DFT results

Task: estimate the hybrid DFT (HSE06) result for B on C's site next to O on C's site in 4H-SiC (P63mc) (4H polytype, charge 0, spin 1/2, on the hexagonal site of C and the quasi-cubic site of C, about Cs symmetry, nucleus: C with 4 Si at 1.87 to 1.88 Å, 1.87 Å from the atom with the most spin).
Answer: isotropic ¹³C hyperfine coupling constant 7.14 MHz, ¹³C anisotropic hyperfine parameter b (A∥ = a + 2b) 3.48 MHz, Voronoi atomic spin population ρ 0.041 electrons, net s-electron spin within the atom's projector augmented-wave sphere 0.001 electrons and p-projected spin magnetization within the atom's PAW sphere 0.009 electrons

Task: estimate the hybrid DFT (HSE06) result for Cu at a substitutional site in diamond (C) (charge 0, spin 3/2, about Td symmetry, nucleus: C with 4 C at 1.50 to 1.55 Å, 2.56 Å from the atom with the most spin, mean of 12 alike).
Answer: isotropic ¹³C hyperfine coupling constant -3.66 MHz, ¹³C anisotropic hyperfine parameter b (A∥ = a + 2b) 0.87 MHz, Voronoi atomic spin population ρ 0.009 electrons, net s-electron spin within the atom's projector augmented-wave sphere -0.002 electrons and p-projected spin magnetization within the atom's PAW sphere -0.002 electrons